Computed values

- orthorhombic K₅H₄F (Immm): PET-MAD-S 1.6 (machine-learned potential) modulus of rigidity (Hill average) 13.26 GPa, E_Hill 31.73 GPa, Poisson's ratio from the Hill-averaged bulk and shear moduli 0.196, aggregate compressional wave velocity VP 4.549 km/s, speed of sound (shear waves, polycrystal) 2.796 km/s, elastic-constant Debye temperature TD 330.9 K